DFT results

crystal; space group; case; functional; remark; result
SrZrTeO6; P312; at 300 K; r2SCAN; -; "lattice thermal conductivity (k_L) 5.2 W/m-K; k_L (no isotope scattering) 5.2 W/m-K; lattice thermal conductivity κ_L for 100 nm grains 3.7 W/m-K; thermal diffusivity due to phonons 2.5 mm²/s; ρc_v 2.10 MJ/(m³ K); anharmonic linewidth/frequency (heat-capacity-weighted, %) 1.5"
cobalt vanadium sulfide (CoV₂S₆); C2/m; temp. 600 K; r2SCAN+rVV10; "metallic, and in good metals electrons carry most of the heat; the lattice part leaves out scattering by electrons, so may be too high"; "κ_ph ∥ a 1.7 W/m-K; κ_L along b 13 W/m-K; LTC along the c-axis 7.6 W/m-K"
ZrGeSe3S; Cmc21; at 300 K; r2SCAN+rVV10; -; "lattice thermal conductivity (k_L) 7.3 W/m-K; k_L (no isotope scattering) 7.6 W/m-K; lattice thermal conductivity κ_L for 100 nm grains 4.4 W/m-K; thermal diffusivity due to phonons 4.5 mm²/s; ρc_v 1.61 MJ/(m³ K); anharmonic linewidth/frequency (heat-capacity-weighted, %) 0.87"
Cd₃TeSe₂; Fdd2; temp. 300 K; r2SCAN+rVV10; -; "lattice thermal conductivity (k_L) 2.7 W/m-K; k_L (no isotope scattering) 2.7 W/m-K; lattice thermal conductivity κ_L for 100 nm grains 1.5 W/m-K; thermal diffusivity due to phonons 2.1 mm²/s; ρc_v 1.32 MJ/(m³ K); anharmonic linewidth/frequency (heat-capacity-weighted, %) 3.2"
Au7P10I; P-31m; at 300 K; r2SCAN; -; "κ_ph ∥ a 2.6 W/m-K; κ_L along b 2.6 W/m-K; LTC along the c-axis 4.3 W/m-K"
K₄Al₃Si₃O₁₂Cl sodalite; -; temp. 300 K; r2SCAN; -; "lattice thermal conductivity (k_L) 2.3 W/m-K; k_L (no isotope scattering) 2.3 W/m-K; lattice thermal conductivity κ_L for 100 nm grains 1.8 W/m-K; thermal diffusivity due to phonons 1.4 mm²/s; ρc_v 1.67 MJ/(m³ K); anharmonic linewidth/frequency (heat-capacity-weighted, %) 2.9"
Lu2Ge2O7; P41212; at 600 K; r2SCAN; -; "lattice thermal conductivity (k_L) 2.6 W/m-K; k_L (no isotope scattering) 2.6 W/m-K; lattice thermal conductivity κ_L for 100 nm grains 2.1 W/m-K; thermal diffusivity due to phonons 0.85 mm²/s; ρc_v 3.01 MJ/(m³ K); anharmonic linewidth/frequency (heat-capacity-weighted, %) 4.2"
stenonite (Sr₂Al(CO₃)F₅); -; temp. 300 K; r2SCAN; -; "lattice thermal conductivity (k_L) 1.7 W/m-K; k_L (no isotope scattering) 1.7 W/m-K; lattice thermal conductivity κ_L for 100 nm grains 1.4 W/m-K; thermal diffusivity due to phonons 0.69 mm²/s; ρc_v 2.40 MJ/(m³ K); anharmonic linewidth/frequency (heat-capacity-weighted, %) 3.9"
zirconium aluminum carbide (ZrAl₈C₇); R3̄m; temp. 600 K; r2SCAN; -; "lattice thermal conductivity (k_L) 8.4 W/m-K; k_L (no isotope scattering) 8.5 W/m-K; lattice thermal conductivity κ_L for 100 nm grains 6.7 W/m-K; thermal diffusivity due to phonons 2.7 mm²/s; ρc_v 3.17 MJ/(m³ K); anharmonic linewidth/frequency (heat-capacity-weighted, %) 2.5"
Al₂TeS₂; I4₁md; temp. 600 K; r2SCAN+rVV10; -; "κ_ph ∥ a 2.5 W/m-K; κ_L along b 2.5 W/m-K; LTC along the c-axis 2.6 W/m-K"
PbAl2S4; Cccm; at 300 K; r2SCAN; -; "κ_ph ∥ a 2.7 W/m-K; κ_L along b 0.52 W/m-K; LTC along the c-axis 0.53 W/m-K"
strontium bismuth aluminum selenide (Sr₂BiAlSe₅); Cmc2₁; temp. 600 K; r2SCAN+rVV10; -; "lattice thermal conductivity (k_L) 0.74 W/m-K; k_L (no isotope scattering) 0.74 W/m-K; lattice thermal conductivity κ_L for 100 nm grains 0.66 W/m-K; thermal diffusivity due to phonons 0.49 mm²/s; ρc_v 1.50 MJ/(m³ K); anharmonic linewidth/frequency (heat-capacity-weighted, %) 4.6"
tungsten molybdenum selenide (WMo₃Se₈); P6̄m2; temp. 300 K; r2SCAN+rVV10; -; "κ_ph ∥ a 50 W/m-K; κ_L along b 50 W/m-K; LTC along the c-axis 1.5 W/m-K"
Sr₃SF₃; R3̄; temp. 300 K; r2SCAN; -; "κ_ph ∥ a 3.8 W/m-K; κ_L along b 3.8 W/m-K; LTC along the c-axis 3.9 W/m-K"
Mg2Al2Se3S2; P-3m1; at 600 K; r2SCAN+rVV10; -; "lattice thermal conductivity (k_L) 4.0 W/m-K; k_L (no isotope scattering) 4.1 W/m-K; lattice thermal conductivity κ_L for 100 nm grains 3.1 W/m-K; thermal diffusivity due to phonons 2.2 mm²/s; ρc_v 1.83 MJ/(m³ K); anharmonic linewidth/frequency (heat-capacity-weighted, %) 3.9"
CaScS2F; P4/nmm; at 300 K; r2SCAN; -; "lattice thermal conductivity (k_L) 6.8 W/m-K; k_L (no isotope scattering) 6.9 W/m-K; lattice thermal conductivity κ_L for 100 nm grains 5.2 W/m-K; thermal diffusivity due to phonons 3.4 mm²/s; ρc_v 2.00 MJ/(m³ K); anharmonic linewidth/frequency (heat-capacity-weighted, %) 1.8"